Calculated properties

With r2SCAN meta-GGA, we obtain for In6AlAs7 in No. 8 (+1.6% [100] uniaxial strain) a longest In–neighbour distance in the first coordination sphere of 2.665 Å and a strain averaged over the two transverse directions of -0.528 %.

With DFT (PBE), we obtain for Cu7In3 in No. 5 (-1% [010] uniaxial strain) a longest In–neighbour distance in the first coordination sphere of 2.977 Å.

With DFT (PBEsol), we obtain for InGaAlN3 in Cmc21 (+1% biaxial strain in the (010) plane) a longest In–neighbour distance in the first coordination sphere of 2.169 Å and an out-of-plane strain ε⊥ for the (010) orientation of -0.718 %.

With r2SCAN meta-GGA, we obtain for In3NP2 in No. 6 (ε_biax = -0.8% in the (001) plane) (remark: doubtful: the result may have an error that comes from the set-up or the analysis) a longest In–neighbour distance in the first coordination sphere of 2.585 Å.

With PBE+D3(BJ), we obtain for ordered In0.75Ga0.25Se0.625S0.375 in No. 6 (ε_biax = -1.6% in the (001) plane) a longest In–neighbour distance in the first coordination sphere of 2.772 Å and an out-of-plane strain ε⊥ for the (001) orientation of 0.993 %.

With DFT (PBE), we obtain for In4AlP5 in Imm2 (-1.6% biaxial strain in the (100) plane) a longest In–neighbour distance in the first coordination sphere of 2.563 Å and an out-of-plane strain ε⊥ for the (100) orientation of 1.104 %.

With DFT (PBEsol), we obtain for AlIn5As6 in No. 8 (-2% [010] uniaxial strain) a longest In–neighbour distance in the first coordination sphere of 2.641 Å and a strain averaged over the two transverse directions of 0.586 %.

Calculations on ordered In0.75Al0.25N in No. 12 (+2% [010] uniaxial strain) with DFT (PBE) yield a longest In–neighbour distance in the first coordination sphere of 2.432 Å and a strain averaged over the two transverse directions of -0.437 %.